LiH (P63/mmc, no. 194), temperature: 600, bands: hse06, doping: 20
functional: Boltzmann transport at a constant relaxation time (r²SCAN's bands fitted to HSE06's, with spin-orbit coupling)
Seebeck coefficient with 10²⁰ electrons per cm³ at 600 K from the bands alone: -230 μV/K
conductivity mass with 10²⁰ electrons per cm³ at 600 K: 0.59 mₑ
complexity factor with 10²⁰ electrons per cm³ at 600 K: 3.4
peak power factor with electrons at 600 K for 10 fs: 31.1 μW/(cm K²)
peak power factor with electrons at 600 K for 10 fs along the best axis: 36.2 μW/(cm K²)
ratio of the best axis's peak power factor with electrons at 600 K to the worst axis's at that doping: 1.7